compound, functional, remark, result
reaction MoCpN(CO)2* → MoCp(CO)2* + N* on Mo(110), rev-vdW-DF2, the saddle has no imaginary mode on a rigid slab, Mo-N bond length in the transition state (breaking bond) 3.02 Å; net Bader charge of the adsorbate at the transition state -2.85 e; change in forward activation energy on including zero-point energy -0.05 eV
dissociation of adsorbed MoNF into adsorbed MoF and N on Mo/N-terminated β-Mo2N(001), rev-vdW-DF2, the surface itself rearranges, Mo-N bond length in the transition state (breaking bond) 2.58 Å; TS imaginary mode frequency with a frozen slab (absolute value) 171 cm^-1; net Bader charge of the adsorbate at the transition state -0.85 e; change in forward activation energy on including zero-point energy -0.04 eV